Simulation summary

At the r2SCAN+rVV10 level, AgScSnSe4 [Imma] shows a reflectance at 450 nm of 32 %, a reflectance at 550 nm of 32 %, a reflectance at 633 nm of 29 % and a reflectance at 650 nm of 29 %.
At the DFT-r2SCAN level, NiAu2Zn2 [C2/m] shows a reflectance at 450 nm of 59 %, a reflectance at 550 nm of 60 %, a reflectance at 633 nm of 62 % and a reflectance at 650 nm of 62 %.